First-principles data

rev-vdW-DF2 predicts that the band of the bend of SiH bonded to three Si (2 modes per cell) at the reacting site after the step H2Se(g) → SeH* + H* (at the two atoms of one dimer (bare Si and bare Si)) on (001) face of silicon (2×1 structure, rest of the surface covered with Cl) (in-plane cell area of 2.4 nm²) (remark: the product may have lower forms) has an intensity-weighted ⟨ν̃_harm⟩ of 585 cm^-1.